DFT results

ωB97M-V//r2SCAN+rVV10 predicts that the reaction Hf(NMe2)4 → HfC8H24N4(H)* (in which the surface's O-H bond parts, with what it took from the surface in brackets; Hf(NMe2)4 = tetrakis(dimethylamido)hafnium) at a full inhibitor layer of HCOOH (bound by HCOOH + OH* → CHO2* + H2O; 6.7 per nm²), less one molecule per cell, on a-HfO2 (6.7 OH/nm²) (1.19 nm² supercell) (remark: not checked against measurements; an unconfirmed saddle; one patch of a glass that a learned potential made) has a transition-state energy (relative to the separated reactants) of -0.29 eV and an activation barrier (from the adsorbed state) of 1.08 eV.
rev-vdW-DF2//r2SCAN+rVV10 gives the reaction Rh(acac)3 → Rh(acac)2* + acac* (Rh(acac)3 = tris(acetylacetonato)rhodium) on clean (100) surface of TiN (1.78 nm² supercell) (remark: r2SCAN+rVV10 missed its lab check on barriers; a higher saddle may lie on the way) a transition-state energy (relative to the separated reactants) of -3.07 eV.
r2SCAN+rVV10 gives the reaction CoCp(CO)2 → Co(C5H5)(CO)* + CO* (CoCp(CO)2 = dicarbonyl(cyclopentadienyl)cobalt) at a full inhibitor layer of aniline (bound by aniline → C6H6N* + ½ H2; 5.4 per nm²) on clean Cu(111) surface (1.48 nm² supercell) (remark: not checked against measurements; a surface atom is drawn up, over an unknown barrier; from a constrained structure, not a true saddle) a transition-state energy (relative to the separated reactants) of 2.99 eV, an activation barrier (from the adsorbed state) of 3.40 eV and a shift of the transition-state energy by the inhibitor (inhibited less uninhibited surface, each at its best site) of 4.06 eV.
r2SCAN+rVV10 predicts that the reaction AlMe2(OiPr) → AlMe(OiPr)* + Me* (AlMe2(OiPr) = isopropoxodimethylaluminium) at a full inhibitor layer of butanethiol (bound by BuSH → C4H9S* + ½ H2; 6.1 per nm²) on clean W(110) surface (1.48 nm² supercell) (remark: not checked against measurements; a higher saddle may lie on the way; from a constrained structure, not a true saddle; the inhibitors move aside, over an unknown barrier) has a transition-state energy (relative to the separated reactants) of 2.61 eV, an activation barrier (from the adsorbed state) of 2.98 eV and a shift of the transition-state energy by the inhibitor (inhibited less uninhibited surface, each at its best site) of 5.60 eV.
r2SCAN+rVV10 predicts that the reaction [C3H3N2]* + Ru(tmm)(CO)3 → [C3H3N2]Ru(tmm)(CO)2* + CO (Ru(tmm)(CO)3 = tricarbonyl(trimethylenemethane)ruthenium) at a full inhibitor layer of imidazole (bound by imidazole → C3H3N2* + ½ H2; 4.4 per nm²), less one molecule per cell, on clean Ru(0001) surface (1.57 nm² supercell) (remark: not checked against measurements; from a constrained structure, not a true saddle; other bonds change too; the top may be a constrained point on the way into the layer) has a transition-state energy (relative to the separated reactants) of 1.09 eV and an activation barrier (from the adsorbed state) of 1.91 eV.